r²SCAN run on SrB2S3O13 (space group Pnma) finished: electron DOS effective mass = 0.58 m0, conduction band effective density of states Nc at room temperature = 1.1e+19 cm^-3, spacing of the two lowest CBs = 0.35 eV, mh* = 8.2 m0, hole DOS effective mass = 15 m0, effective density of states at the valence band edge at room temperature = 1.4e+21 cm^-3
r2SCAN+U+rVV10 shifted to the HSE06 gap run on CaMnCl6 (space group C2) finished: static index of refraction (electronic only) = 2.01, electronic part of the relative permittivity (εel) = 4.04, refractive index at 589 nm = 2.25, birefringence Δn at long wavelengths = 0.020, birefringence at a wavelength of 589 nm = 0.031, lowest photon energy with direct absorption coefficient α_dir ≥ 1 μm⁻¹ = 2.31 eV
r²SCAN run on InAuHf (space group I4/mmm) finished: worst-axis ρ0λ = 49.2 ×10⁻¹⁶ Ω m²
r2SCAN+rVV10 run on HfHo2Rb2S6 (space group C2/m) finished: average electron effective mass = 0.67 m0